DFT results

## Fe3CoB2 in Fmm2
r²SCAN results
remark: doubtful: it includes the strain energy of another functional's geometry
E_form: -0.24 eV per atom

## orthorhombic Zr₂Ti₂VN₅ in Imm2, no. 44
r²SCAN results
remark: doubtful: it includes the strain energy of another functional's geometry
E_form: -1.74 eV per atom

## wurtzite magnesium selenide
r²SCAN results
remark: doubtful: it includes the strain energy of another functional's geometry
E_form: -1.48 eV per atom
observed: MgSe (NaCl type (B1), Fm-3m): formation enthalpy = -272 kJ/mol, or -1.41 eV/atom (298 K)

## YSc5N6 in C2/m
GGA-PBE results
E_form: -1.85 eV per atom

## Na2WO4 in Fd-3m
r²SCAN results
remark: doubtful: it includes the strain energy of another functional's geometry
E_form: -2.33 eV per atom
observed: formation enthalpy = -1541.8 kJ/mol (cubic, 298 K)

## BiSbSeTe2 in P2/m
SevenNet-l3i5 (machine-learned potential) results
remark: doubtful: it includes the strain energy of another functional's geometry
E_form: -0.25 eV per atom

## monoclinic La₂InGa₁₁ in Cm, no. 8
LDA results
remark: doubtful: it includes the strain energy of another functional's geometry
E_form: -0.39 eV per atom

## hexagonal Nb₅C₂N₃ in P6̄m2, no. 187
MACE-MPA-0 (machine-learned potential) results
E_form: -0.69 eV per atom

## tetragonal germanium dioxide
LAK results
remark: doubtful: it includes the strain energy of another functional's geometry
E_form: -1.87 eV per atom
observed: formation enthalpy = -580 kJ/mol (tetragonal, 298 K)

## Bi2InSbTe3Se3 in Cm, sheet, 1 layer
PBE+D3(BJ) results
E_form: -0.20 eV per atom

## tetragonal HfZrNb₂O₈ in I4̄2m, no. 121
GGA-PBEsol results
E_form: -2.98 eV per atom

## monoclinic BiSb₃Se₂Te₄ in Cm, no. 8, 2D sheet, 1 layer
PBE+D3(BJ) results
E_form: -0.13 eV per atom